W at the fcc Cu Σ19(331)[1-10] symmetric tilt grain boundary, area per solute atom of 1.11 nm²
functional: r2SCAN meta-GGA
remark: this method missed its lab check
E_seg,min (from a bulk Cu substitutional site, negative if bound): -0.38 eV